Calculated properties

- monoclinic Ti2Se3 (Cc): r2SCAN meta-GGA states at the Fermi level per eV per atom of its element (Ti 3d) 0.87, states at the Fermi level per eV per atom of its element (Se 4p) 0.071
- monoclinic Au9Pd3La (C2/m): r2SCAN meta-GGA states at the Fermi level per eV per atom of its element (La 5d) 0.35, states at the Fermi level per eV per atom of its element (La 4f) 0.056, states at the Fermi level per eV per atom of its element (Pd 4d) 0.32, states at the Fermi level per eV per atom of its element (Au 5d) 0.083
- tetragonal Bi4Ag3MgBa2 (P-4m2): r2SCAN+rVV10 states at the Fermi level per eV per atom of its element (Ba 5d) 0.089, states at the Fermi level per eV per atom of its element (Ag 4d) 0.024, states at the Fermi level per eV per atom of its element (Bi 6s) 0.017, states at the Fermi level per eV per atom of its element (Bi 6p) 0.18
- Nb5MnRu10B4 (P4/m): r2SCAN meta-GGA states at the Fermi level per eV per atom of its element (Nb 4d) 0.46, states at the Fermi level per eV per atom of its element (Mn 3d) 0.64, states at the Fermi level per eV per atom of its element (Ru 4d) 0.34, states at the Fermi level per eV per atom of its element (B 2p) 0.075
- cubic BiNi4Sc (F-43m): r2SCAN meta-GGA states at the Fermi level per eV per atom of its element (Sc 3d) 0.53, states at the Fermi level per eV per atom of its element (Ni 3d) 1.04, states at the Fermi level per eV per atom of its element (Bi 6s) 0.010, states at the Fermi level per eV per atom of its element (Bi 6p) 0.83
- hexagonal Ga3Zn2Ca (P6/mmm): r2SCAN meta-GGA states at the Fermi level per eV per atom of its element (Ca 3d) 0.31, states at the Fermi level per eV per atom of its element (Zn 3d) 0.013, states at the Fermi level per eV per atom of its element (Ga 4s) 0.11, states at the Fermi level per eV per atom of its element (Ga 4p) 0.30
- cubic Zn6PtRhBa2 (Fm-3m): r2SCAN meta-GGA states at the Fermi level per eV per atom of its element (Ba 5d) 0.46, states at the Fermi level per eV per atom of its element (Rh 4d) 0.13, states at the Fermi level per eV per atom of its element (Pt 5d) 0.078, states at the Fermi level per eV per atom of its element (Zn 3d) 0.004
- orthorhombic Ga2In (Cmmm): r2SCAN meta-GGA states at the Fermi level per eV per atom of its element (In 5s) 0.12, states at the Fermi level per eV per atom of its element (In 5p) 0.25, states at the Fermi level per eV per atom of its element (Ga 4s) 0.11, states at the Fermi level per eV per atom of its element (Ga 4p) 0.28
- YZn5Ga2 (Immm): r2SCAN meta-GGA states at the Fermi level per eV per atom of its element (Y 4d) 0.66, states at the Fermi level per eV per atom of its element (Zn 3d) 0.009, states at the Fermi level per eV per atom of its element (Ga 4s) 0.025, states at the Fermi level per eV per atom of its element (Ga 4p) 0.30
- orthorhombic AuSr (Pnma): r2SCAN meta-GGA states at the Fermi level per eV per atom of its element (Sr 4d) 0.53, states at the Fermi level per eV per atom of its element (Au 5d) 0.033
- monoclinic Zn4Cu5Pd (C2/m): r2SCAN meta-GGA states at the Fermi level per eV per atom of its element (Pd 4d) 0.20, states at the Fermi level per eV per atom of its element (Cu 3d) 0.091, states at the Fermi level per eV per atom of its element (Zn 3d) 0.007
- monoclinic Sc6P2O (P21/c): r2SCAN meta-GGA states at the Fermi level per eV per atom of its element (Sc 3d) 1.03, states at the Fermi level per eV per atom of its element (P 3p) 0.070, states at the Fermi level per eV per atom of its element (O 2p) 0.049
- tetragonal AlZr2 (I4/mcm): r2SCAN meta-GGA states at the Fermi level per eV per atom of its element (Zr 4d) 1.02, states at the Fermi level per eV per atom of its element (Al 3p) 0.46
- monoclinic AgYbRaS3 (C2/m): r2SCAN meta-GGA states at the Fermi level per eV per atom of its element (Ag 4d) 0.50, states at the Fermi level per eV per atom of its element (Ra 6d) 0.052, states at the Fermi level per eV per atom of its element (Yb 5d) 0.057, states at the Fermi level per eV per atom of its element (Yb 4f) 2.49, states at the Fermi level per eV per atom of its element (S 3p) 0.53
- hexagonal Nb4C2SbAs (P-6m2): r2SCAN meta-GGA states at the Fermi level per eV per atom of its element (Nb 4d) 0.76, states at the Fermi level per eV per atom of its element (C 2p) 0.079, states at the Fermi level per eV per atom of its element (Sb 5s) 0.022, states at the Fermi level per eV per atom of its element (Sb 5p) 0.25, states at the Fermi level per eV per atom of its element (As 4s) 0.014, states at the Fermi level per eV per atom of its element (As 4p) 0.11
- orthorhombic ordered Ba1.5Sr0.5Ga (Pmc21): r2SCAN meta-GGA states at the Fermi level per eV per atom of its element (Ba 5d) 0.66, states at the Fermi level per eV per atom of its element (Sr 4d) 0.53, states at the Fermi level per eV per atom of its element (Ga 4s) 0.014, states at the Fermi level per eV per atom of its element (Ga 4p) 1.42